At the r²SCAN level, Al4Mo2Eu in I4/mmm shows a heat of formation of -0.3 eV per atom.